DFT results

According to PBEsol, tetragonal BaLaAlO₄ (space group I4mm, #107) has an effective mass of electrons of 0.60 m₀.
At the rev-vdW-DF2 level, Pd2TeSe3 (space group Pc) (+1.5% biaxial strain in the (010) plane, other dimensions held) shows an average nearest-neighbour interatomic distance of 2.575 Å, a shortest Te–neighbor distance in the first coordination shell of 2.653 Å and a longest Te bond length in the first coordination shell of 2.721 Å.